CoFe, (110) film, about 12 Å thick, with Ru for the outermost Fe by PBE => nearest-neighbor distance averaged over all atoms 2.440 Å, thickness t measured between outermost atomic centres 10.36 Å, substituent–host nearest-neighbor distance in the film 2.475 Å
ordered GaP0.5As0.5 [P3m1], (11-20) slab, 3.9 Å film by PBEsol => nearest-neighbor distance averaged over all atoms 2.315 Å, z_max − z_min of the slab's atomic positions 2.544 Å, minimum atomic pair distance r_min 2.285 Å